Simulation summary

compound & space group & case & theory & remark & result \\
\hline
ordered Ga$_{0.625}$Al$_{0.375}$As$_{0.75}$Sb$_{0.25}$ & Pm & neutral Ga-on-Sb antisite (Ga$_{\mathrm{Sb}}$) (next to 1 Al and 3 Ga), 32-atom simulation cell, with respect to the elemental phases & PET-OMAD-S (machine-learned potential) & - & formation energy 1.39 eV \\
Zr$_{2}$TiC$_{2}$(010) surface & C2/m & d$_{slab}$ = 9.3 Å & HSE12s & doubtful: it includes the strain energy of another functional's geometry & surface energy γ 1.72 J m⁻² \\